Formula, Symmetry, Theory, Remark, Excess enthalpy over a mechanical mixture of P21/m CsH2AsO4 and P21/m CsH2PO4 [meV atom⁻¹]
Cs2H4AsPO8, Pm, PBE, doubtful: the cell and its end members may not have kept one structure, 2.421